Calculated properties

* CH₂C(CH)O_ads on ruthenium (101̄1): rev-vdW-DF2 shortest interfacial C–Ru bond, adsorbate C to surface Ru 2.10 Å, shortest interfacial O–Ru bond, adsorbate O to surface Ru 2.06 Å, longest carbon-hydrogen bond length in the adsorbate 1.10 Å, longest carbon-carbon bond length in the adsorbate 1.46 Å, C-O bond length of the adsorbed species 1.37 Å